Calculated properties

When Mo$_{2}$Pt$_{2}$TaTi$_{3}$ (I4mm) is calculated with PBEsol, the polycrystalline longitudinal sound velocity is 4.947 km s⁻¹, the transverse sound velocity v$_{t}$ of the polycrystalline aggregate is 2.253 km s⁻¹ and the Debye temperature from elastic wave velocities is 303.0 K.

When a (101)-oriented surface of Ni$_{8}$P (I4/mmm) (9.4 Å thick layer) is calculated with WC (remark: doubtful: it includes the strain energy of another functional's geometry), the E$_{surf}$ is 2.71 J/m^2.